Compound  Symmetry  Case  Functional  Remark  ω_max(Γ) [1/cm]
FeAgO4  I-4  -  r2SCAN meta-GGA  without LO-TO splitting  801
hcp cobalt  P63/mmc  uniaxial [1-100] strain of +2%  HSEsol  doubtful: the result may have an error that comes from the set-up or the analysis; without LO-TO splitting  186
Cu2SnTe3  Imm2  -  PET-OMat-S (machine-learned potential)  without LO-TO splitting  174
Rb2HgSiSe4  I-42m  -  r2SCAN meta-GGA  without LO-TO splitting  398